We ran MVS on triclinic C10H14O4Pt (space group P-1) (at 1.5 gigapascals) (remark: doubtful) and found that its orientationally averaged effective hole mass (harmonic average) is 1.665 m₀.

When hexagonal Zr-Tl compound Zr5Tl (space group P-62m) is calculated with r2SCAN meta-GGA, the cell volume per atom is 23.1 Å^3/atom.

When AgCuAl2S4 (space group I-42m) is calculated with DFT (PBEsol), the orientationally averaged effective hole mass (harmonic average) is 0.542 m₀.

When BaWPO6 (space group P312) is calculated with r2SCAN meta-GGA, the B0 is 119 GPa.